Within DFT (r2SCAN), the (110) surface plane of tetragonal Hf4TiN5 (I4/m, no. 87) (14.9 Å film) is found to have a DOS within ~0.2 eV of EF of 0.407 states/eV per atom.
Ba3SrAg (Pm-3m) was studied in WC, where its DOS within ~0.4 eV of EF equals 0.811 states/eV per atom, its Voigt–Reuss–Hill shear modulus equals 7.50 GPa, its VRH Young's modulus equals 20.18 GPa and its elastic stiffness constant C44 equals 5.81 GPa.
Within DFT-PBEsol, the (110) surface plane of tetragonal Sr3BeN2O (P4/mmm, no. 123) (5.3 Å film) is found to have a surface formation energy of 0.56 J/m2.
Within rev-vdW-DF2, a sheet of rhombohedral titanium disulfide (R3m, no. 160) (1 layer) is found to have an E_vac − E_CBM of 6.21 eV.
Within PET-OMAD-S (machine-learned potential), Sn on the P site (Sn_P) in tetragonal Ag5PO4Se (P4/nmm, no. 129) (1 in 4) is found to have an energy of substitution of 4.65 eV.
Within hybrid DFT (HSE06), the (110) surface plane of tetragonal Ag4Al (I4/m, no. 87) (13.5 Å film) is found to have a computed band gap of 0.00 eV.
Within DFT (LDA), tetragonal V5Se4 (I4/m, no. 87) is found to have a DOS within ~0.4 eV of EF of 0.791 states/eV per atom.
A neutral Nb-on-Al antisite defect (Nb_Al) (8-fold site) in tetragonal NbCo2Al3 (P4/mmm, no. 123) (24-atom cell) was studied in DFT (r2SCAN), where its DOS within ~0.4 eV of EF equals 0.526 states/eV per atom.
The (010) surface of Sc4AsTe4 (C2/m) (4.0 Å film) was studied in DFT (r2SCAN), where its DOS within ~0.2 eV of EF equals 0.582 states/eV per atom.
Ir on the Sn site (Ir_Sn) in 2H-tin disulfide (1 in 9) was studied in LMBJ (remark: doubtful: a missing or small moment may come from starting with too little spin, or none), where its computed max. energy gap near EF equals 2.033 eV and its computed HOMO-LUMO gap equals 0.000 eV. In experiments on undoped SnS2 (hexagonal, P-3m1), the band gap is 2.3 eV.
Within DFT (LDA), a neutral C vacancy in Y6C2N (C2/m) (36-atom cell) (remark: doubtful: the average over energy may be far from the value at the Fermi level itself, and can even change the other way) is found to have a DOS within ~0.4 eV of EF of 0.892 states/eV per atom.
The (010) surface of SrPb4Se5 (Immm) (9.2 Å film) was studied in hybrid DFT (HSE06), where its computed band gap equals 1.64 eV.
Within PET-OMAD-S (machine-learned potential), a neutral Cd interstitial (Cd_i) in tetragonal CdHgZn6Se8 (P-42m, no. 111) (32-atom cell, from the pure elements) is found to have an energy of formation of 1.93 eV.
Within DFT (r2SCAN), a neutral missing Al atom (V_Al) (site 2 of 2) in orthorhombic In3Al3B2N8 (Cmm2, no. 35) (32-atom cell, from the pure elements) is found to have an energy of formation of 7.58 eV.
Within SevenNet-l3i5 (machine-learned potential), Cu substituting for Fe (site 2 of 3) in Fe3Co (C2/m) (1 in 24) (remark: doubtful: it relaxed to a cell whose proportions differ from the given one's by over 8%) is found to have an energy of substitution of 0.34 eV.
monoclinic Ge5Si (P21, no. 4) was studied in DFT (r2SCAN), where its length of lattice vector a equals 3.962 Å, its lattice parameter b equals 6.553 Å and its c equals 10.48 Å.